{"compound": "magnesium monosulfide", "space_group": "No. 186", "system": "initial space group P63mc", "method": "PET-OMAD-S (machine-learned potential)", "θD from elastic constants [K]": 339.6}
{"compound": "Ir4Sn3Pb5", "space_group": "No. 215", "method": "optB86b-vdW", "θD from elastic constants [K]": 171.0}
{"compound": "Rb2MnGeS4", "space_group": "No. 121", "method": "SevenNet-l3i5 (machine-learned potential)", "θD from elastic constants [K]": 183.9}
{"compound": "NiWSe4", "space_group": "P2/c", "method": "DFT-PBEsol", "θD from elastic constants [K]": 260.7}
{"compound": "Rb2MgSiTe4", "space_group": "No. 121", "method": "BLYP", "θD from elastic constants [K]": 121.8}
{"compound": "SrPb2S3", "space_group": "No. 164", "method": "DFT-PBEsol", "θD from elastic constants [K]": 251.1}
{"compound": "Zr2InN", "space_group": "No. 160", "method": "DFT-PBEsol", "θD from elastic constants [K]": 429.6}
{"compound": "In6SbPTe4", "space_group": "No. 12", "method": "DFT-r2SCAN", "θD from elastic constants [K]": 215.1}
{"compound": "NbMoCN", "space_group": "No. 160", "method": "DFT-PBEsol", "θD from elastic constants [K]": 490.0}
{"compound": "Fr2AsCl5", "space_group": "I4mm", "method": "DFT-PBEsol", "θD from elastic constants [K]": 114.5}
{"compound": "Ag2La2ON3", "space_group": "No. 6", "method": "DFT-PBEsol", "θD from elastic constants [K]": 349.6}
{"compound": "Cd2Zn2Se3Te", "space_group": "No. 160", "method": "DFT-PBEsol", "θD from elastic constants [K]": 208.9}
{"compound": "Cd4STe3", "space_group": "No. 121", "method": "DFT-HSE06", "θD from elastic constants [K]": 176.2}
{"compound": "PbFe2S4", "space_group": "I4/m", "method": "DFT-PBEsol", "θD from elastic constants [K]": 182.1}
{"compound": "PbCdSnS3", "space_group": "No. 156", "method": "vdW-DF3-opt1", "θD from elastic constants [K]": 237.9}
{"compound": "LuTiN2", "space_group": "No. 166", "method": "DFT-PBEsol", "θD from elastic constants [K]": 637.5}
{"compound": "SrMg5P4", "space_group": "P-3m1", "method": "SG4", "θD from elastic constants [K]": 440.0}
{"compound": "Cd4S3Te", "space_group": "Cm", "method": "DFT (LDA)", "θD from elastic constants [K]": 198.9}
{"compound": "In3AlAs2Sb2", "space_group": "No. 25", "method": "DFT-PBEsol", "θD from elastic constants [K]": 229.7}
{"compound": "Rb2LaBiTe2S2", "space_group": "No. 10", "method": "PET-OMAD-S (machine-learned potential)", "θD from elastic constants [K]": 173.4}
{"compound": "Zr2MoCN", "space_group": "C2", "method": "DFT-PBEsol", "θD from elastic constants [K]": 564.9}
{"compound": "Pb2SnF8", "space_group": "No. 12", "method": "DFT-PBEsol", "θD from elastic constants [K]": 204.7}
{"compound": "InAlBSb3", "space_group": "No. 156", "method": "DFT-HSE06", "θD from elastic constants [K]": 272.8}
{"compound": "aluminium thiophosphate", "space_group": "No. 82", "method": "DFT-PBEsol", "θD from elastic constants [K]": 310.5}